Relaxed structures from a DFT study of the aqueous cleavage of the Si-C bond of SiF3-CH2F (a cluster model of a low-k film, as made or after a plasma) by HF2⁻; 3 further explicit waters

They can include metastable forms and fragments. Learned potentials proposed many of the starting structures.

The reactants' complex (1 C, 6 F, 9 H, 3 O and 1 Si atoms, charge -1, singlet), relaxed in B3LYP-D4 in a continuum of water:
20
pbc="F F F"
F -0.572 -0.704 0.997
Si 0.886 -1.309 1.155
F 1.65 -0.477 2.274
F 1.675 -1.077 -0.204
C 0.778 -3.109 1.599
F 2.08 -3.636 1.732
F -0.874 -0.221 -2.478
F -2.663 0.661 -1.368
O 1.257 1.355 -2.229
O -1.927 2.312 0.591
O 0.888 2.248 0.411
H 0.247 -3.246 2.555
H 0.248 -3.679 0.819
H -1.77 0.214 -1.922
H 0.469 0.774 -2.365
H 1.147 2.078 -2.865
H -2.231 1.688 -0.114
H -2.235 1.917 1.42
H -0.09 2.265 0.505
H 1.038 1.947 -0.513

The products' complex (1 C, 6 F, 9 H, 3 O and 1 Si atoms, charge -1, singlet), relaxed in B3LYP-D4 in a continuum of water:
20
pbc="F F F"
F 2.497 1.434 -1.003
Si 0.902 1.306 -0.484
F 0.417 2.609 -1.448
F 1.157 2.395 0.812
C 1.159 -3.063 -0.92
F -0.242 -3.1 -1.141
F 1.278 0.017 0.551
F 0.486 0.22 -1.706
O -0.902 1.168 0.09
O -1.868 -1.281 0.295
O -1.095 2.591 2.362
H 1.383 -2.156 -0.345
H 1.433 -3.97 -0.366
H -1.11 1.646 0.938
H -2.756 -1.342 -0.09
H -1.261 0.233 0.166
H 1.649 -3.039 -1.903
H -1.329 -1.918 -0.212
H -0.183 2.844 2.12
H -1.613 3.408 2.284

An intermediate (1 C, 6 F, 9 H, 3 O and 1 Si atoms, charge -1, singlet), relaxed in B3LYP-D4 in a continuum of water:
20
pbc="F F F"
F -0.613 -1.503 -0.14
Si -0.107 -0.38 -1.415
F 0.691 -1.697 -2.156
F -0.927 0.876 -0.507
C 0.483 0.886 -2.754
F 0.212 0.451 -4.101
F -1.568 -0.741 -2.219
F 1.32 -0.061 -0.445
O 1.932 -0.261 2.127
O -1.669 1.262 2.007
O -0.503 -0.98 2.329
H 1.571 1.053 -2.718
H -0.012 1.866 -2.661
H 2.588 -0.96 2.272
H 0.496 -0.727 2.395
H 1.836 -0.182 1.146
H -1.018 -0.086 2.345
H -2.635 1.244 2.094
H -0.594 -1.278 1.364
H -1.484 1.218 1.037

An intermediate (1 C, 6 F, 9 H, 3 O and 1 Si atoms, charge -1, singlet), relaxed in B3LYP-D4 in a continuum of water:
20
pbc="F F F"
F 1.477 1.278 -0.827
Si 0.1 1.255 -1.717
F 0.982 0.684 -3.057
F -0.749 1.877 -0.358
C -0.986 -0.286 -1.864
F -2.072 -0.382 -0.95
F -0.247 2.636 -2.528
F 1.963 0.455 2.407
O 1.524 -1.855 0.894
O -0.372 0.969 2.171
O -1.166 -1.532 1.516
H -1.423 -0.338 -2.874
H -0.37 -1.188 -1.722
H 0.964 0.716 2.312
H 1.672 -1.646 -0.041
H 1.825 -1.058 1.377
H -0.762 0.062 2.033
H -0.501 1.409 1.302
H -1.615 -1.301 0.683
H -0.244 -1.755 1.244

An intermediate (1 C, 6 F, 9 H, 3 O and 1 Si atoms, charge -1, singlet), relaxed in B3LYP-D4 in a continuum of water:
20
pbc="F F F"
F 0.483 0.641 0.832
Si 1.405 -0.153 -0.436
F 2.692 -0.45 0.62
F 0.608 -1.583 -0.01
C 2.115 1.565 -0.979
F 1.104 2.456 -1.512
F 2.162 -0.98 -1.72
F -2.574 -1.809 1.6
O -0.747 -0.705 2.711
O -2.483 -0.785 -0.939
O -0.121 0.142 -1.611
H 2.549 2.104 -0.123
H 2.878 1.49 -1.768
H -1.808 -1.336 2.095
H -0.254 -0.191 2.018
H -1.061 -0.05 3.356
H -2.544 -1.148 -0.028
H -3.164 -0.096 -0.983
H -1.02 -0.2 -1.308
H -0.22 1.089 -1.816
